DFT results

zirconium-doped R3m InGaZnO₄ with a dopant concentration of 1.4×10²¹ cm⁻³ (11.1% of the indium sites), non-SOC calculation, crystal with distinct Ga and Zn layers, ordered array of charge-neutral dopants, undoped lattice constants from r2SCAN | HSE06 on r2SCAN geometries (remark: not checked against measurements) | mean energy of the lowest Zr d level in the conduction band (above the valence band edge) 5.71 eV | bottom of the lowest Zr d level in the conduction band (above the valence band edge) 5.43 eV | top of the lowest Zr d level in the conduction band (above the valence band edge) 5.89 eV | filling of the lowest Zr d level in the conduction band 0.0 % | share on Zr of the lowest Zr d level in the conduction band 55 %
ZnO (P63mc) with Zr on 6.25% of the Zn sites (2.6×10²¹ cm⁻³), periodic array of neutral dopants, at the undoped r2SCAN lattice, no spin-orbit coupling | LAK on r2SCAN geometries (remark: not checked against measurements) | mean energy of the lowest Zr d level in the conduction band (above the valence band edge) 4.05 eV | bottom of the lowest Zr d level in the conduction band (above the valence band edge) 3.90 eV | top of the lowest Zr d level in the conduction band (above the valence band edge) 4.09 eV | filling of the lowest Zr d level in the conduction band 0.0 % | share on Zr of the lowest Zr d level in the conduction band 66 %